Simulation summary

compound & space group & case & theory & remark & result \\
\hline
α-Al2O3 & - & Si replacing Al neighboring Ge replacing Al, charge-state-specific ground-state geometry & HSE06 & not checked against measurements & lowest principal value of the elastic dipole (positive if it expands the crystal) (charge -2, Fermi level at the valence band top) 23.1 eV; middle principal value of the elastic dipole (positive if it expands the crystal) (charge -2, Fermi level at the valence band top) 47.2 eV; highest principal value of the elastic dipole (positive if it expands the crystal) (charge -2, Fermi level at the valence band top) 47.2 eV \\
cubic O3Sc2 & - & vacancy on the O sublattice neighboring N replacing O, charge-state-specific ground-state geometry & HSE06 & the supercell may bias an open shell's anisotropy; not checked against measurements & lowest principal value of the elastic dipole (positive if it expands the crystal) (charge 0) 1.8 eV; middle principal value of the elastic dipole (positive if it expands the crystal) (charge 0) 2.8 eV; highest principal value of the elastic dipole (positive if it expands the crystal) (charge 0) 4.8 eV \\
AlN & - & vacancy on the N sublattice neighboring Y replacing Al, charge-state-specific ground-state geometry & HSE06 & not checked against measurements & lowest principal value of the elastic dipole (positive if it expands the crystal) (charge 0) 9.1 eV; middle principal value of the elastic dipole (positive if it expands the crystal) (charge 0) 12.1 eV; highest principal value of the elastic dipole (positive if it expands the crystal) (charge 0) 17.0 eV \\
Si & - & substitutional S dopant neighboring a substitutional B dopant, charge-state-specific ground-state geometry & DD-r2SCAN & - & lowest principal value of the elastic dipole (positive if it expands the crystal) (charge 0) -12.2 eV; middle principal value of the elastic dipole (positive if it expands the crystal) (charge 0) -12.2 eV; highest principal value of the elastic dipole (positive if it expands the crystal) (charge 0) 1.6 eV \\
alpha-quartz O2Si & P3221, No. 154 & S replacing O neighboring S replacing O, charge-state-specific ground-state geometry & DD-r2SCAN & not checked against measurements & lowest principal value of the elastic dipole (positive if it expands the crystal) (charge 0) 5.0 eV; middle principal value of the elastic dipole (positive if it expands the crystal) (charge 0) 8.0 eV; highest principal value of the elastic dipole (positive if it expands the crystal) (charge 0) 14.1 eV \\
GaN & - & Zn replacing Ga neighboring Li replacing Ga, charge-state-specific ground-state geometry & r2SCAN & the pair may not be bound; not checked against measurements & lowest principal value of the elastic dipole (positive if it expands the crystal) (charge -2, Fermi level at the valence band top) 1.0 eV; middle principal value of the elastic dipole (positive if it expands the crystal) (charge -2, Fermi level at the valence band top) 3.4 eV; highest principal value of the elastic dipole (positive if it expands the crystal) (charge -2, Fermi level at the valence band top) 7.4 eV \\
monoclinic HfO2 & - & Si replacing Hf neighboring Sc replacing Hf, charge-state-specific ground-state geometry & HSE06 & not checked against measurements & lowest principal value of the elastic dipole (positive if it expands the crystal) (charge -1, Fermi level at the valence band top) -17.4 eV; middle principal value of the elastic dipole (positive if it expands the crystal) (charge -1, Fermi level at the valence band top) 1.9 eV; highest principal value of the elastic dipole (positive if it expands the crystal) (charge -1, Fermi level at the valence band top) 8.9 eV \\
HfZrO4 & Pc & La on Hf's site next to Mg on Hf's site, an ordered alloy, in its lowest form at each charge & DD-r2SCAN & not checked against measurements & lowest principal value of the elastic dipole (positive if it expands the crystal) (charge -1, Fermi level at the valence band top) 4.4 eV; middle principal value of the elastic dipole (positive if it expands the crystal) (charge -1, Fermi level at the valence band top) 23.0 eV; highest principal value of the elastic dipole (positive if it expands the crystal) (charge -1, Fermi level at the valence band top) 26.5 eV \\
GaSb & - & antisite Ga on the Sb sublattice, charge-state-specific ground-state geometry & HSEsol & not checked against measurements & lowest principal value of the elastic dipole (positive if it expands the crystal) (charge -1, Fermi level at the valence band top) -7.3 eV; middle principal value of the elastic dipole (positive if it expands the crystal) (charge -1, Fermi level at the valence band top) -1.0 eV; highest principal value of the elastic dipole (positive if it expands the crystal) (charge -1, Fermi level at the valence band top) -1.0 eV \\
rhombohedral AlLaO3 & - & interstitial H atom neighboring Si replacing Al, charge-state-specific ground-state geometry & r2SCAN & rough, as the host's stress is far from linear; not checked against measurements & lowest principal value of the elastic dipole (positive if it expands the crystal) (charge 0) -6.9 eV; middle principal value of the elastic dipole (positive if it expands the crystal) (charge 0) 1.5 eV; highest principal value of the elastic dipole (positive if it expands the crystal) (charge 0) 18.2 eV \\
c-AsB & - & vacancy on the B sublattice neighboring Si replacing B, charge-state-specific ground-state geometry & DD-r2SCAN & the spin is unsure; not checked against measurements & lowest principal value of the elastic dipole (positive if it expands the crystal) (charge 0) 6.9 eV; middle principal value of the elastic dipole (positive if it expands the crystal) (charge 0) 7.8 eV; highest principal value of the elastic dipole (positive if it expands the crystal) (charge 0) 16.6 eV \\
monoclinic O2Zr & P21/c, No. 14 & Si replacing Zr neighboring Ge replacing Zr, charge-state-specific ground-state geometry & r2SCAN & not checked against measurements & lowest principal value of the elastic dipole (positive if it expands the crystal) (charge 0) -18.4 eV; middle principal value of the elastic dipole (positive if it expands the crystal) (charge 0) -4.3 eV; highest principal value of the elastic dipole (positive if it expands the crystal) (charge 0) 3.2 eV \\
CuAu-I ordered In0.5Ga0.5As & - & interstitial H atom neighboring S replacing As, ordered alloy, lowest-energy configuration for each charge state & HSE06 & not checked against measurements & lowest principal value of the elastic dipole (positive if it expands the crystal) (charge 0) 0.0 eV; middle principal value of the elastic dipole (positive if it expands the crystal) (charge 0) 0.1 eV; highest principal value of the elastic dipole (positive if it expands the crystal) (charge 0) 5.4 eV \\
cubic diamond (C) & - & S–vacancy pair, at the global minimum of its migration energy profile & PBEsol & the same calculation in r2SCAN missed its lab check & lowest principal value of the elastic dipole (positive if it expands the crystal) (charge 0) -26.9 eV; middle principal value of the elastic dipole (positive if it expands the crystal) (charge 0) 18.7 eV; highest principal value of the elastic dipole (positive if it expands the crystal) (charge 0) 18.7 eV \\
bixbyite In2O3 & Ia-3 & N on O's site next to W on In's site, in its lowest form at each charge & DD-r2SCAN & not checked against measurements & lowest principal value of the elastic dipole (positive if it expands the crystal) (charge +2, Fermi level at the valence band top) -2.7 eV; middle principal value of the elastic dipole (positive if it expands the crystal) (charge +2, Fermi level at the valence band top) -2.5 eV; highest principal value of the elastic dipole (positive if it expands the crystal) (charge +2, Fermi level at the valence band top) 0.0 eV \\
tetragonal GeO2 & - & interstitial Co atom, at the global minimum of its migration energy profile & PBEsol & a rival form or path lies close; not checked against measurements & lowest principal value of the elastic dipole (positive if it expands the crystal) (charge +3, Fermi level at the valence band top) 10.3 eV; middle principal value of the elastic dipole (positive if it expands the crystal) (charge +3, Fermi level at the valence band top) 13.7 eV; highest principal value of the elastic dipole (positive if it expands the crystal) (charge +3, Fermi level at the valence band top) 32.4 eV \\
wurtzite BeO & P63mc & Na on Be's site next to a vacancy of Be, in the lowest form on its migration path & r2SCAN & the pair may not be bound; not checked against measurements & lowest principal value of the elastic dipole (positive if it expands the crystal) (charge -3, Fermi level at the valence band top) 13.2 eV; middle principal value of the elastic dipole (positive if it expands the crystal) (charge -3, Fermi level at the valence band top) 33.3 eV; highest principal value of the elastic dipole (positive if it expands the crystal) (charge -3, Fermi level at the valence band top) 34.1 eV \\
β-Ga2O3 & - & Zn replacing Ga neighboring Li replacing Ga, charge-state-specific ground-state geometry & HSE06 & the supercell may bias an open shell's anisotropy; not checked against measurements & lowest principal value of the elastic dipole (positive if it expands the crystal) (charge 0) -1.2 eV; middle principal value of the elastic dipole (positive if it expands the crystal) (charge 0) 7.0 eV; highest principal value of the elastic dipole (positive if it expands the crystal) (charge 0) 17.2 eV \\
AsGa & - & vacancy on the As sublattice neighboring Si replacing Ga, charge-state-specific ground-state geometry & r2SCAN & - & lowest principal value of the elastic dipole (positive if it expands the crystal) (charge 0) -17.2 eV; middle principal value of the elastic dipole (positive if it expands the crystal) (charge 0) -6.5 eV; highest principal value of the elastic dipole (positive if it expands the crystal) (charge 0) 0.8 eV \\
Si2N2O & Cmc21 & B on Si's site next to C on N's site, in its lowest form at each charge & HSE06 & the pair may not be bound; not checked against measurements & lowest principal value of the elastic dipole (positive if it expands the crystal) (charge -2, Fermi level at the valence band top) -1.9 eV; middle principal value of the elastic dipole (positive if it expands the crystal) (charge -2, Fermi level at the valence band top) 2.7 eV; highest principal value of the elastic dipole (positive if it expands the crystal) (charge -2, Fermi level at the valence band top) 3.7 eV \\
hexagonal La2O3 & P-3m1, No. 164 & vacancy on the O sublattice neighboring Hf replacing La, charge-state-specific ground-state geometry & HSE06 & not checked against measurements & lowest principal value of the elastic dipole (positive if it expands the crystal) (charge +1, Fermi level at the valence band top) -5.6 eV; middle principal value of the elastic dipole (positive if it expands the crystal) (charge +1, Fermi level at the valence band top) -4.0 eV; highest principal value of the elastic dipole (positive if it expands the crystal) (charge +1, Fermi level at the valence band top) 0.7 eV \\
beta-N4Si3 & - & vacancy on the N sublattice neighboring Hf replacing Si, charge-state-specific ground-state geometry & DD-r2SCAN & not checked against measurements & lowest principal value of the elastic dipole (positive if it expands the crystal) (charge -1, Fermi level at the valence band top) 10.6 eV; middle principal value of the elastic dipole (positive if it expands the crystal) (charge -1, Fermi level at the valence band top) 13.9 eV; highest principal value of the elastic dipole (positive if it expands the crystal) (charge -1, Fermi level at the valence band top) 19.1 eV \\
TeZn & - & interstitial H atom neighboring N replacing Te, charge-state-specific ground-state geometry & HSE06 & not checked against measurements & lowest principal value of the elastic dipole (positive if it expands the crystal) (charge 0) -9.0 eV; middle principal value of the elastic dipole (positive if it expands the crystal) (charge 0) -9.0 eV; highest principal value of the elastic dipole (positive if it expands the crystal) (charge 0) -1.5 eV \\
BN & F-43m & S on N's site next to S on N's site, in its lowest form at each charge & DD-r2SCAN & not checked against measurements & lowest principal value of the elastic dipole (positive if it expands the crystal) (charge 0) 48.8 eV; middle principal value of the elastic dipole (positive if it expands the crystal) (charge 0) 57.0 eV; highest principal value of the elastic dipole (positive if it expands the crystal) (charge 0) 60.1 eV \\
rutile O2Sn & P42/mnm, No. 136 & interstitial Zr atom, at the global minimum of its migration energy profile & r2SCAN & not checked against measurements & lowest principal value of the elastic dipole (positive if it expands the crystal) (charge +4, Fermi level at the valence band top) 14.8 eV; middle principal value of the elastic dipole (positive if it expands the crystal) (charge +4, Fermi level at the valence band top) 20.3 eV; highest principal value of the elastic dipole (positive if it expands the crystal) (charge +4, Fermi level at the valence band top) 29.9 eV \\
SeZn & - & vacancy on the Se sublattice neighboring Li replacing Zn, charge-state-specific ground-state geometry & HSE06 & not checked against measurements & lowest principal value of the elastic dipole (positive if it expands the crystal) (charge +1, Fermi level at the valence band top) 5.4 eV; middle principal value of the elastic dipole (positive if it expands the crystal) (charge +1, Fermi level at the valence band top) 7.8 eV; highest principal value of the elastic dipole (positive if it expands the crystal) (charge +1, Fermi level at the valence band top) 7.8 eV \\
cubic O3Y2 & - & Ca replacing Y, charge-state-specific ground-state geometry & r2SCAN & not checked against measurements & lowest principal value of the elastic dipole (positive if it expands the crystal) (charge -1, Fermi level at the valence band top) 2.2 eV; middle principal value of the elastic dipole (positive if it expands the crystal) (charge -1, Fermi level at the valence band top) 2.2 eV; highest principal value of the elastic dipole (positive if it expands the crystal) (charge -1, Fermi level at the valence band top) 3.4 eV \\
MgO & - & Li replacing Mg neighboring Ga replacing Mg, charge-state-specific ground-state geometry & DD-r2SCAN & the supercell may bias an open shell's anisotropy; not checked against measurements & lowest principal value of the elastic dipole (positive if it expands the crystal) (charge +1, Fermi level at the valence band top) -1.1 eV; middle principal value of the elastic dipole (positive if it expands the crystal) (charge +1, Fermi level at the valence band top) -0.7 eV; highest principal value of the elastic dipole (positive if it expands the crystal) (charge +1, Fermi level at the valence band top) 0.6 eV \\
wurtzite ZnO & P63mc & Ag on Zn's site next to Li on Zn's site, in its lowest form at each charge & HSE06 & the pair may not be bound; not checked against measurements & lowest principal value of the elastic dipole (positive if it expands the crystal) (charge -2, Fermi level at the valence band top) 3.5 eV; middle principal value of the elastic dipole (positive if it expands the crystal) (charge -2, Fermi level at the valence band top) 3.7 eV; highest principal value of the elastic dipole (positive if it expands the crystal) (charge -2, Fermi level at the valence band top) 4.5 eV \\
hafnon (HfO4Si) & - & interstitial Au atom, at the global minimum of its migration energy profile & HSE06 & not checked against measurements & lowest principal value of the elastic dipole (positive if it expands the crystal) (charge +1, Fermi level at the valence band top) 13.1 eV; middle principal value of the elastic dipole (positive if it expands the crystal) (charge +1, Fermi level at the valence band top) 20.6 eV; highest principal value of the elastic dipole (positive if it expands the crystal) (charge +1, Fermi level at the valence band top) 25.5 eV \\
CaF2 & Fm-3m, No. 225 & vacancy on the F sublattice neighboring Y replacing Ca, charge-state-specific ground-state geometry & HSE06 & the supercell may bias an open shell's anisotropy; not checked against measurements & lowest principal value of the elastic dipole (positive if it expands the crystal) (charge -1, Fermi level at the valence band top) 4.7 eV; middle principal value of the elastic dipole (positive if it expands the crystal) (charge -1, Fermi level at the valence band top) 5.1 eV; highest principal value of the elastic dipole (positive if it expands the crystal) (charge -1, Fermi level at the valence band top) 5.2 eV \\
B1 CTa & - & vacancy on the C sublattice neighboring N replacing C, at the global minimum of its migration energy profile & PBEsol & a rival form or path lies close; not checked against measurements & lowest principal value of the elastic dipole (positive if it expands the crystal) -5.5 eV; middle principal value of the elastic dipole (positive if it expands the crystal) -5.3 eV; highest principal value of the elastic dipole (positive if it expands the crystal) -5.1 eV \\